An ordered monolayer of the amine C12H27N (R-NH2 → RNH2*, R = dodecyl) on clean Ta(110) single-crystal surface (4.35 molecules per nm², 1 per cell) was studied in r2SCAN+rVV10 on rev-vdW-DF2 geometries (remark: this kind of calculation missed its lab check; such changes were mostly too negative), where its overlayer-induced change in work function ΔW equals -3.04 eV. Within rev-vdW-DF2, an ordered monolayer of the phosphonic acid C18H39O3P (R-PO(OH)2 → RPO3* + H2, R = octadecyl) on clean Ru(0001) single-crystal surface (4.54 molecules per nm², 2 per cell) (remark: this kind of calculation missed its lab check; such changes were mostly too negative) is found to have an overlayer-induced change in work function ΔW of -1.23 eV. Within optB88-vdW on rev-vdW-DF2 geometries, an ordered monolayer of the sulfonic acid C12H26O3S (R-SO3H → RSO3* + ½ H2, R = dodecyl) on clean Pt(111) single-crystal surface (3.75 molecules per nm², 1 per cell) (remark: this kind of calculation missed its lab check; such changes were mostly too negative; noisy by about 0.05 eV) is found to have an overlayer-induced change in work function ΔW of -0.20 eV. An ordered monolayer of the amine C6H7N (R-NH2 → RNH2*, R = phenyl) on bare θ-TaN(0001), ending in Ta (3.36 molecules per nm², 1 per cell) was studied in BEEF-vdW on rev-vdW-DF2 geometries (remark: this kind of calculation missed its lab check; such changes were mostly too negative; a ring has leant over, and binds through its carbons), where its overlayer-induced change in work function ΔW equals -2.46 eV.